First-principles data

Calculations on an N atom (in C6H20HfN3O3Sn; bonded to 2 C, Sn and Hf) of the adsorbed product of the step Sn-O-H* + Hf(NMe2)4 → Sn-O-Hf(NMe2)3* + HNMe2 (earlier: SnCl4 binds at O-H and loses Cl as HCl, then H2O replaces the grafted group's Cl with OH, releasing HCl (three times)) on α-cristobalite SiO$_{2}$(101) surface with 4.9 single silanol groups per nm² (areal coverage of 0.61 per square nanometer) with HSE06 ΔSCF on r²SCAN+rVV10 geometries (remark: its lab check passed, but had no case like this; the product may have lower forms) yield a core-level N 1s binding energy (from the vacuum level of the adsorbate-free surface, calibrated to one measured line) of 404.65 eV.
With r²SCAN-D4//ωB97X-D3(BJ), we obtain for the gas-phase abstraction SiH(N(CH3)2)3 + OH → Si(N(CH3)2)3 + H2O a reaction enthalpy at 298 K of -105.6 kJ/mol.
With ωB97M-V with measured sublimation enthalpies, we obtain for the reaction Ru(acac)3(g) + 8 O3(g) → Ru(s) + 15 CO2(g) + 21/2 H2(g) (acac: acetylacetonate) (remark: this method missed its lab check) a reaction enthalpy at 298 K of -63.80 eV.
With ωB97M-V/SMD//B3LYP-D4, we obtain for hydrolytic Si–N scission by liquid H2O in a Si(OH)$_{3}$-NH$_{2}$ cluster representing silicon nitride (3 additional explicit water molecules, pure water, associative mechanism) (remark: this method missed its lab check) an electronic energy of the reactant complex relative to the separated reactants of -46.3 kJ/mol, an electronic energy of the first transition state relative to the separated reactants (Si-O forms and 2 H transfers) of 1.5 kJ/mol, an electronic energy of the intermediate relative to the separated reactants (adduct) of -75.2 kJ/mol, an electronic energy of the second transition state relative to the separated reactants (Si-N breaks) of -52.9 kJ/mol and an electronic energy of the product complex relative to the separated reactants of -87.1 kJ/mol.